DFT results

With HSE, we obtain for Zn2Sn (Fm-3m) a lowest zone-center optical phonon frequency (negative if imaginary) of 110.3 1/cm.
Calculations on MgCd2Hg2Te5 (R3m) (+2% biaxial strain in the (0001) plane, other dimensions held) with PET-OMat-S+D3(BJ) (machine-learned potential) yield a lowest zone-center optical phonon frequency (negative if imaginary) of 16.53 1/cm.
With r²SCAN, we obtain for SrZrO2S (P4mm) a lowest zone-center optical phonon frequency (negative if imaginary) of 143.1 1/cm, a direction-averaged lattice contribution to the thermal conductivity at room temperature of 13.96 W/(m·K), an in-plane (⊥ c) lattice thermal conductivity at room temperature of 16.30 W/(m·K), a lattice contribution to the c-axis thermal conductivity at room temperature of 9.282 W/(m·K) and an isotropic average of the lattice thermal conductivity tensor at room temperature in the absence of isotopic disorder of 14.11 W/(m·K).
With MACE-MPA-0 (machine-learned potential), we obtain for SrNi2Si2N (#139) (+3% [100] uniaxial strain, lateral dimensions fixed) a lowest zone-center optical phonon frequency (negative if imaginary) of 105.1 1/cm.
With SevenNet-l3i5+D3(BJ) (machine-learned potential), we obtain for LaHBrI (#160) (at 0.5 gigapascals) a lowest zone-center optical phonon frequency (negative if imaginary) of 70.32 1/cm.
With GGA-PBEsol, we obtain for Au2TiAl (#225) (cell parameters taken from Zr2TiAl) a lowest zone-center optical phonon frequency (negative if imaginary) of 42.58 1/cm.
Calculations on La2CoGa (#160) with GGA-PBEsol yield a lowest zone-center optical phonon frequency (negative if imaginary) of 103.0 1/cm.
With r²SCAN+D3(BJ), we obtain for Ba2InO3Br (#129) (biaxial ε∥ = +1%, (001) plane) a lowest zone-center optical phonon frequency (negative if imaginary) of 39.10 1/cm, an average high-frequency dielectric constant of 4.016 and a zero-frequency electronic refractive index (directional average) of 2.004.
With r²SCAN, we obtain for TaNb2Ti2Mo (#65) a lowest zone-center optical phonon frequency (negative if imaginary) of -37.67 1/cm.
With GGA-PBEsol, we obtain for Lu4Se3O4 (Amm2) a lowest zone-center optical phonon frequency (negative if imaginary) of 35.18 1/cm.
With r²SCAN, we obtain for Sr4ZnCdBi4 (#8) (biaxial ε∥ = +1.2%, (001) plane) a lowest zone-center optical phonon frequency (negative if imaginary) of 43.34 1/cm.
Calculations on InGaB2Sb4 (#38) with PET-MAD-S 1.6 (machine-learned potential) yield a lowest zone-center optical phonon frequency (negative if imaginary) of 47.89 1/cm.